Calculated properties

r²SCAN+rVV10 gives the (21-31) Na3Al13Te20 surface (R3, rhombohedral) (remark: perhaps lowered by a distortion) a surface energy of 0.45 J m-2.
r2SCAN predicts that Ni2Al2Ge (P3m1, trigonal) has an average volume per atom of 13.4 Å³ per atom.
r2SCAN predicts that Ti2Ta2AlC3 MAX phase has a D_calc of 8.84 g cm⁻³, a cohesive energy per atom of 7.29 eV per atom and a DOS at EF of 0.274 per eV per atom.
RPA, on RPBE's structures gives the (001) HfPt5Zn2 surface (I4/mmm, tetragonal) (sites: 2) a RPA adsorption energy of CO of -0.87 eV.
r²SCAN+rVV10 predicts that LiMg2Al9Sb8Te4 (I222) has a magnetic moment of 0.00 μB/atom.
derived from the study of a defect (r²SCAN, against HSE06's band edges), and from the study of self-trapping (r²SCAN, with the carrier's self-interaction removed) gives vaterite-type erbium orthoborate (C2/c, monoclinic) a reaction energy for replacement of a hole by a proton of -1.07 eV.
r2SCAN predicts that the (112) surface of Dy2Ni2Sn (Immm) (remark: on (112), with the saddle 0.38 eV below the gas) has a dissociative adsorption barrier of gas-phase N2 (r2SCAN) of 0.00 eV.
HSE06+D3 predicts that Ag2CdSiTe3S (Cm, monoclinic) has a calculated minimum direct energy gap of 1.39 eV, a calculated electronic band gap Eg with SOC included of 1.25 eV, a D_calc of 5.82 g cm⁻³ and a formation energy with respect to competing phases of 68 meV/atom.
r2SCAN gives Cs12O3Te2 (Pm, monoclinic) a D_calc of 3.48 g cm⁻³, a formation energy with respect to competing phases of 40 meV/atom, a cohesive energy per atom of 2.29 eV per atom and a DOS at EF of 0.16 per eV per atom.
r2SCAN gives the (20-1) K10NaLa9H2O18 surface (C2/m, monoclinic) (remark: may be polar) a surface energy of 0.55 J m-2.
r2SCAN predicts that the (011) TaNbSi surface (Fmmm, orthorhombic) (remark: on (011), next to Ta) has a dissociative adsorption barrier of gas-phase CH4 (r2SCAN) of 0.06 eV, a CH4 dissociation barrier relative to the adsorbed molecule at the r2SCAN level of 0.33 eV and a DFT-r2SCAN transition-state energy for bond cleavage in CH4 of 0.06 eV.
the study of doping limits (r²SCAN+rVV10, against HSE06's band edges) gives kyawthuite (bismuth antimonate) (C2/c, monoclinic) an EF − EV at the p-type doping limit of 1.06 eV and an n-type pinning energy below the CBM of 0.12 eV.
r2SCAN gives RbAgZrTeS2 (P21/m) (elements: metals) (remark: another defect is cheaper) a formation energy E_f of the most favorable swap defect between two different elements of 1.79 eV.
r2SCAN gives Re2Au7Al2Si2 (I4/mmm, tetragonal) a ΔEf of -0.26 eV per atom.
r2SCAN predicts that Pd4AsSe7 (P21, monoclinic) has a shear modulus of 27 GPa and an elastic modulus (E) of 68 GPa.
r²SCAN+rVV10 gives LiBaInS3 (Imm2, orthorhombic) a magnetic moment of 0.00 μB/atom.
r²SCAN+rVV10 predicts that Na2Sr2HgPo2Te (R-3m, rhombohedral) has an average volume per atom of 33.3 Å³ per atom.
r²SCAN+rVV10 predicts that Sc2TeSe2 (Immm, orthorhombic) has an average volume per atom of 26.6 Å³ per atom.
HSE06 gives SnGeSiO6 (P42nm) a calculated minimum direct energy gap of 4.13 eV, a calculated electronic band gap Eg with SOC included of 4.13 eV, a D_calc of 6.07 g cm⁻³ and a formation energy with respect to competing phases of 134 meV/atom.
r2SCAN gives BiCu15CdZn8Ge7S32 (P-4, tetragonal) a magnetic moment of 0.00 μB/atom.
r2SCAN predicts that Sc10RuRhPd6CuHg (P4mm, tetragonal) has a D_calc of 7.26 g cm⁻³, a formation energy with respect to competing phases of 5 meV/atom, a cohesive energy per atom of 4.85 eV per atom and a DOS at EF of 0.53 per eV per atom.
the study of doping limits (r²SCAN, against HSE06's band edges) predicts that AgCu2PSe4 (I-4) has an n-type pinning energy below the CBM of 0.66 eV.
LDA gives Ba5Hf12N18 (P-31m, trigonal) a ΔEf of -1.82 eV per atom.
GW (G0W0@r²SCAN) predicts that MoO3·H2O (P-1) has a calculated band gap of 5.69 eV.
r²SCAN+D4 predicts that GeSb2Se4 (R3m, rhombohedral) has a bulk modulus K of 33 GPa.
r2SCAN gives LaPt3Be2 (Cmmm) a magnetic moment of 0.00 μB/atom.
r2SCAN gives Cu7InAl6O14 (R-3) a bulk modulus K of 179 GPa.
SCAN predicts that SrLaAlGeO6 (R3, rhombohedral) has a D_calc of 6.42 g cm⁻³.
PBEsol gives the (30-31) La3Mg3Ni2Al surface (P-62m, hexagonal) (no spin) a surface energy of 1.01 J m-2.
spin-polarised G0W0@r²SCAN (with r²SCAN+U's spin-orbit coupling added) predicts that KMnS2 (C2/c, monoclinic) (start: r²SCAN) has a QP gap Eg (G0W0/r2SCAN, with spin-orbit interaction) of 1.81 eV, a CBM spin splitting (G0W0+SOC, r²SCAN starting point) of 0.00 eV and an energy of the lowest unoccupied d level above the conduction band minimum (G0W0 on r2SCAN, with SOC) of 0.00 eV.
r2SCAN predicts that Pd3Te (Cmcm, orthorhombic) has a magnetic moment of 0.00 μB/atom.
r2SCAN predicts that the (110) surface of K2CuHgInS4 (C2/c) (remark: perhaps lowered by a distortion) has a surface energy of 0.20 J m-2.